WC run on Cu4In4Se7S (Imm2) (remark: doubtful: it includes the strain energy of another functional's geometry) finished: excess enthalpy over a mechanical mixture of P-4m2 CuInS2 and P-4m2 CuInSe2 = 2.345 meV per atom